Q: What does r2SCAN+rVV10 give for CaRuPb2O6 in R3 (R3 order with 43% unlike pairs) (remark: doubtful: it includes the strain energy of another functional's geometry)?
A: The energy relative to the R-3 ordering with 57% unlike pairs is 34.23 meV/atom.

Task: estimate the optB86b-vdW+U result for La2NiCdO6 in R3, #146 (R3 ordering, 71% unlike pairs) (remark: doubtful: it includes the strain energy of another functional's geometry).
Answer: energy relative to the R-3 ordering with 57% unlike pairs 149.8 meV/atom